Simulation summary

[DFT (r2SCAN)] Mg₂PtHg (Fm3̄m, #225): r2SCAN electron-phonon resistivity at 300 K in the lowest-resistivity direction = 8.74 μΩ-cm, resistivity anisotropy ρ_max/ρ_min (r2SCAN) = 1.00, phonon-limited electrical resistivity at 77 K from the Ziman formula = 2.01 μΩ-cm, r2SCAN phonon-limited TCR at 300 K = 0.341 % per K, Drude relaxation time at 300 K (r2SCAN) = 8.1 fs, plasma energy ħω_p (r2SCAN) = 8.32 eV
[DFT (r2SCAN)] Zr₂B₂C (R3̄m, #166): r2SCAN electron-phonon resistivity at 300 K in the lowest-resistivity direction = 7.33 μΩ-cm, resistivity anisotropy ρ_max/ρ_min (r2SCAN) = 1.09, phonon-limited resistivity at 77 K from the Ziman formula (r2SCAN) = 0.36 μΩ-cm, r2SCAN phonon-limited TCR at 300 K = 0.528 % per K, Drude relaxation time at 300 K (r2SCAN) = 37.5 fs, plasma energy ħω_p (r2SCAN) = 4.10 eV
[DFT (r2SCAN)] SmAgBi2 (P4/nmm): r2SCAN electron-phonon resistivity at 300 K in the lowest-resistivity direction = 17.20 μΩ-cm, resistivity anisotropy ρ_max/ρ_min (r2SCAN) = 3.47, phonon-limited resistivity at 77 K from the Ziman formula (r2SCAN) = 4.93 μΩ-cm, r2SCAN phonon-limited TCR at 300 K = 0.341 % per K, Drude relaxation time at 300 K (r2SCAN) = 9.4 fs, plasma energy ħω_p (r2SCAN) = 4.80 eV
[DFT (r2SCAN)] ErNiZnSi2 (P4/nmm): r2SCAN electron-phonon resistivity at 300 K in the lowest-resistivity direction = 10.96 μΩ-cm
[DFT (r2SCAN)] V₂CH (P3m1, #156): r2SCAN electron-phonon resistivity at 300 K in the lowest-resistivity direction = 11.29 μΩ-cm, resistivity anisotropy ρ_max/ρ_min (r2SCAN) = 1.09, phonon-limited resistivity at 77 K from the Ziman formula (r2SCAN) = 0.67 μΩ-cm, r2SCAN phonon-limited TCR at 300 K = 0.468 % per K, Drude relaxation time at 300 K (r2SCAN) = 18.1 fs, plasma energy ħω_p (r2SCAN) = 4.75 eV
[DFT (r2SCAN)] TiFe (Pm3̄m, #221): r2SCAN electron-phonon resistivity at 300 K in the lowest-resistivity direction = 6.61 μΩ-cm, resistivity anisotropy ρ_max/ρ_min (r2SCAN) = 1.00, phonon-limited resistivity at 77 K from the Ziman formula (r2SCAN) = 0.54 μΩ-cm, phonon-limited TCR at 300 K = 0.408 % per K, Drude relaxation time at 300 K (r2SCAN) = 53.7 fs, plasma energy ħω_p (r2SCAN) = 3.71 eV
[DFT (r2SCAN)] Zr6PtPb (Pm-3): r2SCAN electron-phonon resistivity at 300 K in the lowest-resistivity direction = 80.61 μΩ-cm, resistivity anisotropy ρ_max/ρ_min (r2SCAN) = 1.00, phonon-limited resistivity at 77 K from the Ziman formula (r2SCAN) = 14.41 μΩ-cm, r2SCAN phonon-limited TCR at 300 K = 0.353 % per K, Drude relaxation time at 300 K (r2SCAN) = 6.1 fs, plasma energy ħω_p (r2SCAN) = 3.16 eV
[DFT (r2SCAN)] HfZn (Pm3̄m, #221): r2SCAN electron-phonon resistivity at 300 K in the lowest-resistivity direction = 20.32 μΩ-cm, resistivity anisotropy ρ_max/ρ_min (r2SCAN) = 1.00, phonon-limited resistivity at 77 K from the Ziman formula (r2SCAN) = 3.94 μΩ-cm, r2SCAN phonon-limited TCR at 300 K = 0.349 % per K, Drude relaxation time at 300 K (r2SCAN) = 30.5 fs, plasma energy ħω_p (r2SCAN) = 2.81 eV
[DFT (r2SCAN)] Ti₂V₃C₅ (R3̄m, #166): r2SCAN electron-phonon resistivity at 300 K in the lowest-resistivity direction = 65.55 μΩ-cm, resistivity anisotropy ρ_max/ρ_min (r2SCAN) = 1.14, phonon-limited resistivity at 77 K from the Ziman formula (r2SCAN) = 7.34 μΩ-cm, r2SCAN phonon-limited TCR at 300 K = 0.415 % per K, Drude relaxation time at 300 K (r2SCAN) = 4.5 fs, plasma energy ħω_p (r2SCAN) = 3.99 eV
[DFT (r2SCAN)] LiNiAl₂ (Fm3̄m, #225): r2SCAN electron-phonon resistivity at 300 K in the lowest-resistivity direction = 4.91 μΩ-cm, resistivity anisotropy ρ_max/ρ_min (r2SCAN) = 1.00, phonon-limited resistivity at 77 K from the Ziman formula (r2SCAN) = 0.43 μΩ-cm, r2SCAN phonon-limited TCR at 300 K = 0.414 % per K, Drude relaxation time at 300 K (r2SCAN) = 20.7 fs, plasma energy ħω_p (r2SCAN) = 6.94 eV
[DFT (r2SCAN)] VB₃ (R3̄m, #166): r2SCAN electron-phonon resistivity at 300 K in the lowest-resistivity direction = 35.69 μΩ-cm, resistivity anisotropy ρ_max/ρ_min (r2SCAN) = 1.00, phonon-limited resistivity at 77 K from the Ziman formula (r2SCAN) = 1.56 μΩ-cm, r2SCAN phonon-limited TCR at 300 K = 0.504 % per K, Drude relaxation time at 300 K (r2SCAN) = 10.1 fs, plasma energy ħω_p (r2SCAN) = 3.69 eV
[DFT (r2SCAN)] DyCu₄Ag (F4̄3m, #216): r2SCAN electron-phonon resistivity at 300 K in the lowest-resistivity direction = 30.36 μΩ-cm, resistivity anisotropy ρ_max/ρ_min (r2SCAN) = 1.00, phonon-limited resistivity at 77 K from the Ziman formula (r2SCAN) = 5.18 μΩ-cm, r2SCAN phonon-limited TCR at 300 K = 0.356 % per K, Drude relaxation time at 300 K (r2SCAN) = 14.5 fs, plasma energy ħω_p (r2SCAN) = 3.34 eV
[DFT (r2SCAN)] Sc₂HfTaOs₄ (P4/mmm, #123): r2SCAN electron-phonon resistivity at 300 K in the lowest-resistivity direction = 3.61 μΩ-cm, resistivity anisotropy ρ_max/ρ_min (r2SCAN) = 1.01, phonon-limited resistivity at 77 K from the Ziman formula (r2SCAN) = 0.56 μΩ-cm, r2SCAN phonon-limited TCR at 300 K = 0.364 % per K, τ_Drude(300 K) = 49.5 fs, plasma energy ħω_p (r2SCAN) = 5.21 eV
[DFT (r2SCAN)] Zr₂Be₂C₃ (R3̄m, #166): r2SCAN electron-phonon resistivity at 300 K in the lowest-resistivity direction = 16.32 μΩ-cm, resistivity anisotropy ρ_max/ρ_min (r2SCAN) = 1.23, phonon-limited resistivity at 77 K from the Ziman formula (r2SCAN) = 0.80 μΩ-cm, phonon-limited TCR at 300 K = 0.528 % per K, Drude relaxation time at 300 K (r2SCAN) = 26.7 fs, plasma energy ħω_p (r2SCAN) = 3.24 eV
[DFT (r2SCAN)] NiCuAl₂ (Fm3̄m, #225): r2SCAN electron-phonon resistivity at 300 K in the lowest-resistivity direction = 5.33 μΩ-cm, resistivity anisotropy ρ_max/ρ_min (r2SCAN) = 1.00, phonon-limited resistivity at 77 K from the Ziman formula (r2SCAN) = 0.77 μΩ-cm, r2SCAN phonon-limited TCR at 300 K = 0.373 % per K, Drude relaxation time at 300 K (r2SCAN) = 17.4 fs, plasma energy ħω_p (r2SCAN) = 7.26 eV
[DFT (r2SCAN)] LiCu (R3̄m, #166): r2SCAN electron-phonon resistivity at 300 K in the lowest-resistivity direction = 8.33 μΩ-cm, resistivity anisotropy ρ_max/ρ_min (r2SCAN) = 2.09, phonon-limited resistivity at 77 K from the Ziman formula (r2SCAN) = 1.70 μΩ-cm, r2SCAN phonon-limited TCR at 300 K = 0.365 % per K, Drude relaxation time at 300 K (r2SCAN) = 11.3 fs, plasma energy ħω_p (r2SCAN) = 6.56 eV
[DFT (r2SCAN)] Hf₅Mo₉N₅ (P4/mmm, #123): r2SCAN electron-phonon resistivity at 300 K in the lowest-resistivity direction = 17.26 μΩ-cm, resistivity anisotropy ρ_max/ρ_min (r2SCAN) = 17.89, phonon-limited resistivity at 77 K from the Ziman formula (r2SCAN) = 3.26 μΩ-cm, r2SCAN phonon-limited TCR at 300 K = 0.399 % per K, Drude relaxation time at 300 K (r2SCAN) = 8.8 fs, plasma energy ħω_p (r2SCAN) = 4.70 eV
[DFT (r2SCAN)] Sc8ZrN6 (R-3): r2SCAN electron-phonon resistivity at 300 K in the lowest-resistivity direction = 17.54 μΩ-cm
[DFT (r2SCAN)] LaZn₂Si₂ (I4/mmm, #139): r2SCAN electron-phonon resistivity at 300 K in the lowest-resistivity direction = 12.50 μΩ-cm, resistivity anisotropy ρ_max/ρ_min (r2SCAN) = 2.48, phonon-limited resistivity at 77 K from the Ziman formula (r2SCAN) = 3.36 μΩ-cm, r2SCAN phonon-limited TCR at 300 K = 0.367 % per K, Drude relaxation time at 300 K (r2SCAN) = 8.4 fs, plasma energy ħω_p (r2SCAN) = 5.31 eV
[DFT (r2SCAN)] Pt4ZnSi3 (Pmn21): r2SCAN electron-phonon resistivity at 300 K in the lowest-resistivity direction = 27.82 μΩ-cm, resistivity anisotropy ρ_max/ρ_min (r2SCAN) = 2.71, phonon-limited resistivity at 77 K from the Ziman formula (r2SCAN) = 8.77 μΩ-cm, r2SCAN phonon-limited TCR at 300 K = 0.358 % per K, Drude relaxation time at 300 K (r2SCAN) = 12.7 fs, plasma energy ħω_p (r2SCAN) = 2.87 eV
[DFT (r2SCAN)] LiCaYPd₂ (Pnma, #62): r2SCAN electron-phonon resistivity at 300 K in the lowest-resistivity direction = 32.74 μΩ-cm, resistivity anisotropy ρ_max/ρ_min (r2SCAN) = 1.40, phonon-limited resistivity at 77 K from the Ziman formula (r2SCAN) = 7.08 μΩ-cm, r2SCAN phonon-limited TCR at 300 K = 0.352 % per K, Drude relaxation time at 300 K (r2SCAN) = 16.1 fs, plasma energy ħω_p (r2SCAN) = 2.90 eV